missing oxygen atom in amorphous In-Zn oxide with an In-to-Zn atomic ratio of 5:1; HSE06 (relaxed in HSE06) + transition-state theory with r2SCAN prefactors (remark: a learned potential made the glass; not checked against measurements); SD over samples of the activation energy for defect diffusion (charge +2, 100–400 °C): 0.18 eV
O vacancy in amorphous In–Ga–Zn–O with a cation ratio In:Ga:Zn of 2:1:3; r2SCAN + transition-state theory (remark: a learned potential made the glass; not checked against measurements); SD over samples of the activation energy for defect diffusion (charge +2, 100–400 °C): 0.32 eV
missing oxygen atom in amorphous Ga-Zn oxide with an Ga-to-Zn atomic ratio of 2:1; DD-PBE0 + transition-state theory with r2SCAN prefactors (remark: a learned potential made the glass; not checked against measurements); SD over samples of the activation energy for defect diffusion (charge +2, 100–400 °C): 0.31 eV
an O vacancy in amorphous In-Zn oxide (In:Zn = 1:5); DD-PBE0 + transition-state theory with r2SCAN prefactors (remark: a learned potential made the glass; not checked against measurements); SD over samples of the activation energy for defect diffusion (charge +2, 100–400 °C): 0.26 eV
an O vacancy in amorphous InGaZnO4 of low density (5.53 g/cm³); HSE06 (relaxed in HSE06) + transition-state theory with r2SCAN prefactors (remark: a learned potential made the glass; not checked against measurements); SD over samples of the activation energy for defect diffusion (charge +2, 100–400 °C): 0.16 eV
hydrogen interstitial (H_i) in amorphous Ga-Zn oxide with Ga:Zn = 5:1; r2SCAN + transition-state theory (remark: a learned potential made the glass; the activation energy is too high, to judge by measurements); SD over samples of the activation energy for defect diffusion (charge +1, 100–400 °C): 0.27 eV
interstitial H in amorphous Ga2O3; HISS + transition-state theory with r2SCAN prefactors (remark: a learned potential made the glass; the activation energy is too high, to judge by measurements); SD over samples of the activation energy for defect diffusion (charge +1, 100–400 °C): 0.15 eV
interstitial H in amorphous In-Ga-Zn oxide (In:Ga:Zn = 3:2:1); DD-PBE0 + transition-state theory with r2SCAN prefactors (remark: a learned potential made the glass; the activation energy is too high, to judge by measurements); SD over samples of the activation energy for defect diffusion (charge +1, 100–400 °C): 0.19 eV
H_i in a-In-Ga-Zn-O (In:Ga:Zn = 1:1:2); r2SCAN + transition-state theory (remark: a learned potential made the glass; the activation energy is too high, to judge by measurements); SD over samples of the activation energy for defect diffusion (charge +1, 100–400 °C): 0.15 eV